We ran r²SCAN+U on inverse spinel diiron nickel tetraoxide [No. 91] and found that its net magnetization per magnetic atom after relaxation of the spin directions is 0.67 μB.
When Cu2FeO2(BO3) [No. 14] is calculated with r²SCAN+U, the net magnetization per magnetic atom after relaxation of the spin directions is 0.00 μB.
We ran r²SCAN+U on Sr2FeAlO6 [No. 123] and found that its net magnetization per magnetic atom after relaxation of the spin directions is 4.13 μB.